Simulation summary

Crystal; Symmetry; System; Method; Remark; Result; measured
CoAu5In4; No. 8; (010)-oriented surface, 8.8 Å film; r2SCAN meta-GGA; doubtful; surface energy γ 0.7 J m⁻²; -
Ce2S3; -; thin (001)-oriented layer, about 8 Å thick, with O for the outermost S; GGA-PBEsol; -; largest local magnetic moment (spin contribution) 0.843 μ_B; -
Pd4AgO8; No. 12; -; HSE06 hybrid DFT; -; DOS near EF (about ±0.4 eV) 0.417 states/eV per atom; -
RbNbAsO5Cl; No. 129; (100)-oriented surface, 13.4 Å film; HSE06 hybrid DFT; -; computed band-gap energy 4.8 eV; -
K4AsP3H4; No. 1; -; PET-MAD-S 1.6 (machine-learned potential); -; formation enthalpy -0.4 eV atom⁻¹; -
SrTaNO2; Pm; neutral Ta vacancy (next to 3 N and 3 O), 30-atom cell; HSE06 hybrid DFT; -; "computed width of the largest electronic gap close to EF 1.439 eV; computed occupied-unoccupied gap 1.439 eV; cell spin magnetic moment 1 μ_B; largest local magnetic moment (spin contribution) 0.331 μ_B"; undoped SrTaNO2 (I4/mcm): band gap = 2.1 eV
delafossite AgInO2; No. 166; Tl_In defect, 1 in 7; HSE06 hybrid DFT; -; ΔE_sub 2.7 eV; -
CsCu3S2; No. 164; Cl_S defect, 1 in 12; WC; -; "cell spin magnetic moment 1 μ_B; largest local magnetic moment (spin contribution) 0.167 μ_B"; -
Y2AuCu4Ga3; No. 115; -; BEEF-vdW; -; DOS near EF (about ±0.4 eV) 0.544 states/eV per atom; -
Sr3GaO; No. 221; N_i^0 defect, 40-atom cell; GGA-PBEsol; -; DOS near EF (about ±0.4 eV) 0.635 states/eV per atom; -
Cd2HgTe3; P-4m2; neutral Te vacancy (site 2 of 3), 24-atom cell; HSE06 hybrid DFT; -; "computed width of the largest electronic gap close to EF 1.489 eV; computed occupied-unoccupied gap 1.489 eV"; -
AgZn2GaS4; No. 121; (100)-oriented surface, 11.0 Å film; GGA-PBEsol; -; valence band maximum below the vacuum level 6.1 eV; -
Co2Pt2Ni5; No. 12; -; r2SCAN meta-GGA; -; cell volume per atom 12 Å³ per atom; -
Al2AsSb; No. 166; (010)-oriented surface, 7.6 Å film; optB88-vdW; -; DOS near EF (about ±0.2 eV) 0.449 states/eV per atom; -
HfVO4; No. 14; -; HISS; -; computed band-gap energy 3.8 eV; -
CsPbInBr5Cl; No. 1; -; SevenNet-l3i5 (machine-learned potential); -; "Hill shear modulus 3.51 GPa; modulus of elasticity (Hill average) 9.19 GPa; highest Γ-point phonon frequency of the simulation cell 197.0 1/cm; formation energy referenced to the P312 phases of CsPbInCl6 and CsPbInBr6 0.384 meV/atom; isotropic Poisson ratio (VRH) 0.308; longitudinal wave speed cL in a polycrystal 1.834 km s⁻¹"; -
Ruddlesden-Popper Sr2TiO4; I4/mmm; Y substituting for Sr, 1 in 10; r²SCAN+D3(BJ)-ATM; doubtful; "cell spin magnetic moment 0.111 μ_B; largest local magnetic moment (spin contribution) 0.018 μ_B"; -
CaRh2Al2; No. 129; (100)-oriented surface, 6.4 Å film; r2SCAN meta-GGA; -; DOS near EF (about ±0.2 eV) 0.429 states/eV per atom; -
RbCdIrCl6; No. 5; -; HSE06 hybrid DFT; -; computed band-gap energy 3.8 eV; -
Pt2STe3; No. 12; two-dimensional (2D) nanosheet, 2 layers; rVV10; -; cleaving energy 0.4 J m⁻²; -
Sc4AsPSb2; P4/mmm; -; r²SCAN+SOC; -; "DOS near EF (about ±0.4 eV) 0.132 states/eV per atom; formation energy referenced to the P4/mmm phases of Sc2AsSb and Sc2PSb 1.798 meV/atom"; -
Sr3ScRhO6; R-3c; -; DD-PBE0; -; "computed width of the largest electronic gap close to EF 4.673 eV; computed occupied-unoccupied gap 4.673 eV"; -
Zr6AlN; No. 148; (11-20)-oriented surface, 8.4 Å film; GGA-PBEsol; -; DOS near EF (about ±0.2 eV) 1.118 states/eV per atom; -
Al11RhO18; No. 8; close pair; HSE06 hybrid DFT; -; "computed width of the largest electronic gap close to EF 4.442 eV; computed occupied-unoccupied gap 4.442 eV; binding energy Eb of the defect pair (negative for attraction) 0.116 eV"; -
MgTaVO6; No. 8; -; r2SCAN meta-GGA; -; formation enthalpy -2.9 eV atom⁻¹; -
MgZn3Se3Te; No. 160; Cu_Zn defect (site 3 of 3), 1 in 12; GGA-PBEsol; doubtful: the moment doesn't fit the electron count, so bands are partly filled on this k-mesh; "cell spin magnetic moment 0.556 μ_B; largest local magnetic moment (spin contribution) 0.114 μ_B"; -
Au6Zn8Sn; R-3; Ni substituting for Zn (6-fold site), 1 in 16; GGA-PBEsol; -; ΔE_sub 0.9 eV; -
CdZnS2; No. 25; V_Zn^0 defect (site 1 of 2), 24-atom cell; DD-r²SCANH; doubtful: the moment doesn't fit the electron count, so bands are partly filled on this k-mesh; "computed width of the largest electronic gap close to EF 1.694 eV; computed occupied-unoccupied gap 0.000 eV; cell spin magnetic moment 1 μ_B; largest local magnetic moment (spin contribution) 0.299 μ_B"; -
SrCaPd6Ga; Cm; -; GGA-PBEsol; -; compression modulus 109 GPa; -
LaNiGa3; I-4m2; (100) surface, 4.2 Å film; HSE06 hybrid DFT; -; work function φ 3.9 eV; -
Ti2Ta; No. 191; -; EAM (force field); -; "Hill shear modulus 32.90 GPa; modulus of elasticity (Hill average) 90.47 GPa; elastic modulus C11 185.0 GPa; elastic modulus C12 108.2 GPa; elastic modulus C13 60.29 GPa; elastic modulus C33 257.8 GPa"; -
LuAuIn; No. 189; -; GGA-PBEsol; -; cell volume per atom 21 Å³ per atom; -